Computed values

We ran HSE06 hybrid DFT on Sr₂PaO₄ (Pbam, orthorhombic) and found that its computed direct band gap is 1.16 eV.